| Formula | Space group | Case | Functional | Remark | Minimum eigenvalue of ΔP_ij = P_ij(saddle) − ⟨P_ij(ground state)⟩, averaged over orientations, P being the elastic dipole tensor (positive for expansion) [eV] | Intermediate principal value of the saddle-point elastic dipole tensor relative to the orientation-averaged ground state (positive = expansive) [eV] | max. principal value of the migration dipole tensor, transition state minus orientational average of the ground state (> 0 for expansion) [eV] |
|---|---|---|---|---|---|---|---|
| zinc-blende ZnS | F-43m, #216 | As hopping between interstitial positions, path: the lowest for long-range travel, charge -1 | DFT (r2SCAN) | a rival form or path lies close; not checked against measurements | -7.3 | -0.9 | 3.2 |